{"compound": "rhombohedral AlB3P2As2", "space_group": "R3m", "system": "germanium-for-arsenic substitution (3-fold site), site fraction 1/8", "method": "LDA", "lattice constant a [Å]": 3.382, "lattice constant c [Å]": 34.45, "mean distance from the doped site to its 3 nearest neighbours [Å]": 2.057, "change in volume per atom [%]": -0.713}
{"compound": "Bi2SeS2", "space_group": "Pm", "system": "sheet, 1 layer", "method": "PBEsol+D3(BJ)", "remark": "doubtful", "electron affinity [eV]": 5.23}